## MoCo4Pt [F-43m], +3% biaxial strain in the (001) plane
PBEsol results
theoretical density: 12.15 g/cm^3
mean NN distance: 2.432 Å
shortest Mo nearest-neighbour distance: 2.663 Å
distance from molybdenum to the furthest atom in its first coordination sphere: 2.861 Å
strain component in the direction normal to (001): -2.273 %

## TlRhCrO6 [P312]
r2SCAN results
remark: doubtful
theoretical density: 7.224 g/cm^3
mean NN distance: 1.942 Å
cell length a: 5.078 Å
c-axis lattice parameter: 4.687 Å
average nearest-neighbor distance at the 6-coordinate Rh site: 1.947 Å

## Hf6CrOsRu4 [Immm]
PBEsol results
theoretical density: 14.44 g/cm^3
mean NN distance: 2.768 Å
cell length a: 4.535 Å
b: 6.402 Å
c-axis lattice parameter: 13.61 Å
average nearest-neighbor distance at the 14-coordinate Hf site: 2.960 Å

## BaScGeF [P4/nmm]
r2SCAN results
theoretical density: 4.494 g/cm^3
mean NN distance: 2.703 Å
cell length a: 4.670 Å
c-axis lattice parameter: 9.282 Å
average nearest-neighbor distance at the 4-coordinate Ge site: 2.722 Å

## AgCd2GaO4 [Ama2]
r2SCAN results
theoretical density: 6.443 g/cm^3
mean NN distance: 1.993 Å
cell length a: 6.928 Å
b: 6.834 Å
c-axis lattice parameter: 10.16 Å

## PtTi [P4/mmm]
PBEsol results
theoretical density: 13.49 g/cm^3
mean NN distance: 2.757 Å
cell length a: 2.783 Å
c-axis lattice parameter: 3.864 Å
d_min(Pt–any atom): 2.757 Å

## PdAu2In6 [C2/m], C2/m order
r2SCAN results
theoretical density: 9.534 g/cm^3
mean NN distance: 2.782 Å
cell length a: 7.980 Å
b: 13.78 Å
c-axis lattice parameter: 7.996 Å
conventional unit-cell parameter β: 109.6 °

## Cs2Sn2O5 [C2/m]
r2SCAN results
theoretical density: 5.355 g/cm^3
mean NN distance: 2.204 Å
cell length a: 11.68 Å
b: 4.009 Å
c-axis lattice parameter: 7.830 Å
conventional unit-cell parameter β: 99.48 °